PBEsol gives hexagonal Ni4LaNaSi2 (P-6m2) an E_f of -0.43 eV per atom.
PBEsol gives monoclinic PdPtSi (Pm) an E_f of -0.72 eV per atom.
PBEsol gives tetragonal Ca2Na3Cl7 (I4/mmm) an E_f of -2.00 eV per atom.
r²SCAN gives tetragonal Hf2BiKSe6 (P4/mmm) an E_f of -0.97 eV per atom.
SevenNet-0 (machine-learned potential) predicts that monoclinic Bi4AsO4I (C2/m) has an E_f of -0.87 eV per atom.
revPBE gives orthorhombic Zr2SrBaO6 (Amm2) (input structure: Amm2 (No. 38)) (remark: doubtful: it includes the strain energy of another functional's geometry) an E_f of -3.11 eV per atom.
r2SCAN+rVV10 predicts that trigonal Ta6CN2 (P312) (remark: doubtful: it includes the strain energy of another functional's geometry) has an E_f of -0.97 eV per atom.
LDA predicts that Sn7Ge2Si7 (P3m1) (remark: doubtful: it includes the strain energy of another functional's geometry) has an E_f of 0.15 eV per atom.
PBE+U predicts that Na2MnP2O8 (P4bm) has an E_f of -2.35 eV per atom.
optB88-vdW predicts that orthorhombic TaScB4 (Pmmm) (remark: doubtful: it includes the strain energy of another functional's geometry) has an E_f of -0.94 eV per atom.
PET-OMat-S (machine-learned potential) gives Mg3Si (P63/m) an E_f of 0.01 eV per atom.
PET-OMat-S (machine-learned potential) predicts that NiTi2S2Se2 (Cm) has an E_f of -1.03 eV per atom.
revPBE predicts that monoclinic Al4Pt3 (C2/m) (remark: doubtful: it includes the strain energy of another functional's geometry) has an E_f of -0.71 eV per atom.
rev-vdW-DF2 gives orthorhombic CaGeCS (Pmm2) an E_f of -0.17 eV per atom.
vdW-DF-cx gives trigonal NiCo2Ge6 (P-3m1) an E_f of -0.12 eV per atom.
LDA gives Pb5S3Te2 (I4/mmm) an E_f of -0.46 eV per atom.
revTPSS predicts that hexagonal VTa3C2 (P63/mmc) (remark: doubtful: it includes the strain energy of another functional's geometry) has an E_f of -0.43 eV per atom.
PBEsol predicts that orthorhombic Al5As3Sb2 (Imm2) (remark: doubtful: it includes the strain energy of another functional's geometry) has an E_f of -0.28 eV per atom.
AM05 predicts that cubic nickel selenide (NiSe) (F-43m) has an E_f of -0.01 eV per atom. As measured, NiSe (phase not stated) has a formation enthalpy of -14.7 kcal/mol (precipitated).
PET-OMAD-S+D3(BJ) (machine-learned potential) gives trigonal AlIn5N6 (P3m1) an E_f of -0.26 eV per atom.
revPBE predicts that GaVGe2 (R3m) has an E_f of 0.18 eV per atom.
SevenNet-l3i5 (machine-learned potential) predicts that cubic TiHf3N4 (Pm-3m) has an E_f of -1.77 eV per atom.
PBEsol predicts that Pb2HfZrO6 (R3m) has an E_f of -2.62 eV per atom.
PET-OMat-S (machine-learned potential) gives orthorhombic PdTiZrSi3 (Amm2) an E_f of -0.55 eV per atom.